Simulation summary

Calculations on MgTiO2 (P-1) with HSE06 yield a cell volume per atom of 9.7 Å³/atom.
With r2SCAN, we obtain for MoSi3 (Pmma) a cell volume per atom of 15.5 Å³/atom.
With r²SCAN+D4, we obtain for As2PoSe2 (R-3m) a magnetization M of 0.00 μ_B/atom.
Calculations on CrNiC (P21/m) with r2SCAN yield a cell volume per atom of 9.3 Å³/atom.
With r2SCAN, we obtain for Y4InN5 (R3m) a density of 5.93 g cm⁻³, an energy relative to the most stable decomposition products of 124 meV per atom and an atomisation energy per atom of 5.75 eV/atom.
Calculations on Cr2Th3N6 (I4/mmm) with PBEsol+DMFT at 600 K yield a magnetic-ion character at the poorer band edge in DMFT, set to 0 if gapless or if a wide band determines the gap of 0.00 %.
With r²SCAN+rVV10, we obtain for ErO(SeH) (P4/nmm) a density of 6.90 g cm⁻³ and an energy relative to the most stable decomposition products of 16 meV per atom.
With HSE06, we obtain for ScZr3O3N3 (R-3) a theoretical bandgap energy of 3.55 eV.
With r2SCAN, we obtain for Sr5P2O2 (I4/mmm) a cell volume per atom of 25.4 Å³/atom.
With r2SCAN, we obtain for Ta2Ga4Ge (Cmcm) (non-spin-polarized) a formation energy per atom of -0.20 eV/atom.
With r2SCAN, we obtain for Mn4Ni3Cu9 (P4/mmm) a G of 58 GPa and a Young's modulus of elasticity of 155 GPa.
Calculations on GaTi2TaO8 (P2/m) with r²SCANh yield a theoretical bandgap energy of 3.54 eV.